formula	case	theory	e²qQ/h for ⁶⁹Ga [MHz]	spin density integrated over the atom's Voronoi cell [electrons]
β-Ga2O3	pair made of aluminum replacing gallium and calcium replacing gallium, charge 0, spin 1/2, on the Ga site with 6 O at a mean 2.00 Å and the Ga site with 6 O at a mean 2.00 Å, about C1 symmetry, nucleus: Ga with 4 O at 1.81 to 1.92 Å, 1.92 Å from the atom with the most spin	DD-PBE0 on HSE06 geometries	40.2	-0.005
GaN	pair made of scandium replacing gallium and a vacancy on the gallium sublattice, charge 0, spin 3/2, about Cs symmetry, nucleus: Ga with 4 N at 1.93 to 1.95 Å, 3.89 Å from the atom with the most spin	r2SCAN on HSE06 geometries	8.97	-0.004